First-principles data

rhombohedral GeTiSe₃ in #148, at 3 GPa | r2SCAN+D3(BJ) | magnetization M 0.07 μ_B/atom
rhombohedral divanadium trioxide, +1% biaxial strain in the (11-20) plane | hybrid DFT (HSE06) | magnetization M 0.80 μ_B/atom
tetragonal TiMnCo₆ in #123, +0.5% biaxial strain in the (001) plane | DFT (r2SCAN) (remark: doubtful) | magnetization M 1.45 μ_B/atom
trigonal FeCoSi in #156, +1% biaxial strain in the (11-20) plane | DFT (r2SCAN) | magnetization M 1.00 μ_B/atom
orthorhombic CoPtZnO₄ in #74 | DFT (PBEsol) | magnetization M 0.41 μ_B/atom
tetragonal Cr₅Ir in #123, +3% biaxial strain in the (001) plane | DFT (r2SCAN) (remark: doubtful) | magnetization M 0.45 μ_B/atom
tetragonal V₅CuFe₄ in #123 | DFT (r2SCAN) (remark: doubtful: it relaxed to a cell whose proportions differ from the given one's by over 8%) | magnetization M 0.01 μ_B/atom
ZrVS2Se2 in P-6m2 | DFT (r2SCAN) | magnetization M 0.18 μ_B/atom
rhombohedral Sc₂NiInO₆ in #146 | HSE12s | magnetization M 0.10 μ_B/atom
cubic triiron aluminide in #225 | WC | magnetization M 1.49 μ_B/atom; vs experimental value: saturation moment per atom = 1.3 μB
trigonal SnV₂S₅Te in #156, +1% biaxial strain in the (0001) plane | DFT (LDA) | magnetization M 0.10 μ_B/atom
hexagonal PuRu₂ in #194 | DFT (PBEsol) | magnetization M 1.37 μ_B/atom
MnRh5Cu2 in I4/mmm | hybrid DFT (HSE06) | magnetization M 0.42 μ_B/atom
MnCu2Pt2Pd4 in Imm2 | DFT (r2SCAN) | magnetization M 0.52 μ_B/atom
C4H12Br4FeP in F-43m, at 2 GPa | DFT (r2SCAN) | magnetization M 0.23 μ_B/atom
tetragonal Mn₄Fe in #87 | BLYP | magnetization M 1.13 μ_B/atom
Pt3PdNi4 in Pmm2 | hybrid DFT (HSE06) | magnetization M 0.69 μ_B/atom
La2NiO4 in I4/mmm, +2% biaxial strain in the (001) plane | revTPSS | magnetization M 0.25 μ_B/atom
monoclinic Gd₂Zn₂Cu in #12 | HISS | magnetization M 3.08 μ_B/atom
tetragonal MnCoZn₂ in #139, at 3 GPa | HISS | magnetization M 1.47 μ_B/atom
MnGe4S5 in I4, spins alternating (001) planes | CAM-B3LYP | magnetization M 0.00 μ_B/atom
tetragonal Ru₃Co₂ in #139, +1.2% uniaxial strain along [001] | hybrid DFT (HSE06) (remark: doubtful) | magnetization M 1.18 μ_B/atom
tetragonal Mn₄FePtNi₄ in #99, -0.8% biaxial strain in the (001) plane | HISS | magnetization M 2.34 μ_B/atom
HfZrMoTiO8 in P222, -0.8% uniaxial strain along [010] | DFT (r2SCAN) | magnetization M 0.17 μ_B/atom